r2SCAN+rVV10//rev-vdW-DF2 predicts that adsorbed CH2 on Rh(111) with preadsorbed CH3 at 7.9 per nm² (1.01 nm² cell) (remark: the same calculation in rev-vdW-DF2 missed its lab check on clean surfaces; the layer rearranges into a higher form than its reference, and a lower one may exist; the search may have missed a lower arrangement of the layer; the slab's lower magnetic state isn't used) has a formation energy relative to CH4(g) and H2(g) of 1.68 eV and a coverage-induced change in adsorption energy from the clean surface (positive if weaker) of 1.06 eV.
RPBE//rev-vdW-DF2 predicts that the CH2N adsorbate on the Co/Si-terminated CoSi(100) facet (remark: the same calculation in rev-vdW-DF2 missed its lab check) has a formation energy (gas-phase references: CH4, NH3, H2) of 1.98 eV.
RPBE//rev-vdW-DF2 predicts that the Ni(CH2CHCH2)(CH2CHCH) adsorbate on the Al/Ni-terminated NiAl(110) facet (remark: the same calculation in rev-vdW-DF2 missed its lab check) has a formation energy (reference species: Ni(s), CH4(g), H2(g)) of 8.04 eV.
r2SCAN predicts that a single N-for-O substitution in a low-density model of amorphous InGaZnO4 at 5.53 g/cm³ (at an O site originally bonded to Zn at 2.07 Å, In at 2.09 Å, In at 2.15 Å, Zn at 2.17 Å, Fermi level at the conduction band minimum, against ½N2 and ½O2) (remark: a learned potential made the glass; not checked against measurements, and a related check on crystals missed; one site in one model) has a charged-state formation energy (q = +1) of 5.54 eV and a charged-state formation energy (q = -1) of 4.24 eV.
RPBE//rev-vdW-DF2 predicts that PF(ads) on PtSi(011) (b < a < c setting) with outermost Si layer (remark: the same calculation in rev-vdW-DF2 missed its lab check) has a formation energy (gas-phase references: HF, PH3, H2) of -0.17 eV.
RPBE//rev-vdW-DF2 predicts that NH on Si-terminated CoSi2(111) with 16.1 preadsorbed Si atoms per nm² (1.12 nm² cell) (remark: the same calculation in rev-vdW-DF2 missed its lab check on clean surfaces) has a formation energy relative to NH3(g) and H2(g) of 1.06 eV and a coverage-induced change in adsorption energy from the clean surface (positive if weaker) of 0.40 eV.
RPBE//rev-vdW-DF2 predicts that CH3N(CH2)CH2CH(CH3)O on Ni-terminated delta-Ni2Si(100) (axes b < a < c) (remark: the same calculation in rev-vdW-DF2 missed its lab check) has a formation energy with CH4(g), NH3(g), H2O(g) and H2(g) as reference species of 5.95 eV.
r2SCAN+rVV10//rev-vdW-DF2 predicts that ZnO on W(110) (remark: the same calculation in rev-vdW-DF2 missed its lab check; some starts fell apart, so it may be short-lived) has a formation energy (reference species: Zn(s), H2O(g), H2(g)) of -1.04 eV.
RPBE//rev-vdW-DF2 predicts that OSiO adsorbed on Ru(10-15) (remark: the same calculation in rev-vdW-DF2 missed its lab check) has a formation energy (gas-phase references: H2O, SiH4, H2) of -2.31 eV.
optB88-vdW//rev-vdW-DF2 predicts that C2H5 on Cu(111) (remark: the same calculation in rev-vdW-DF2 missed its lab check) has a formation energy relative to CH4(g) and H2(g) of 1.61 eV.
rev-vdW-DF2 predicts that chain-C6 adsorbed on Al-terminated θ-CuAl2(001) (chain-C6: a chain of bare carbon atoms) (remark: this method missed its lab check) has a formation energy relative to CH4(g) and H2(g) of 10.64 eV.
HSE06 predicts that interstitial H near the a-ZrO2/a-Al2O3 interface (2.8 Å into the amorphous ZrO2 from interface 1, bonded to 1 O at charge +1, bonded to 2 Zr at charge -1, Fermi level at the VBM of amorphous ZrO2, against H2 molecules) (remark: one site in one model; not checked against measurements) has a ΔH_f (q = -1) of 4.43 eV.
r2SCAN+rVV10//rev-vdW-DF2 predicts that atomic H adsorbed on Si-terminated MnP-type RhSi(011) (axes b < a < c) (remark: the same calculation in rev-vdW-DF2 missed its lab check) has an E_f [reference species: H2(g)] of -0.37 eV.
DD-PBE0 predicts that substitutional N at the O site in a-InGaZnO with In:Ga:Zn = 1:2:1 (at an O site originally bonded to Ga at 1.82 Å, Ga at 1.87 Å, In at 2.08 Å, Fermi level at the conduction band minimum, against ½N2 and ½O2) (remark: a learned potential made the glass; not checked against measurements, and a related check on crystals missed; a single hole may be bound too weakly; one site in one model) has a charged-state formation energy (q = 0) of 4.62 eV.
HSE06 (relaxed in HSE06) predicts that F on O's site in amorphous In-Ga-Zn oxide (In:Ga:Zn = 3:1:1) (at an O site originally bonded to Ga at 1.83 Å, In at 2.07 Å, In at 2.20 Å, Fermi level at the conduction band minimum, against ½F2 and ½O2) (remark: a learned potential made the glass; not checked against measurements; one site in one model; includes a lasting rearrangement of the glass) has a charged-state formation energy (q = -1) of 1.37 eV.
optB88-vdW//rev-vdW-DF2 gives SiH3 on Cl/Mo(110) at an Cl precoverage of 5.3 atoms/nm² (1.12 nm² cell) (remark: the same calculation in rev-vdW-DF2 missed its lab check on clean surfaces; the layer rearranges into a higher form than its reference, and a lower one may exist) a formation energy relative to SiH4(g) and H2(g) of -1.38 eV and a coverage-induced change in adsorption energy from the clean surface (positive if weaker) of 0.58 eV.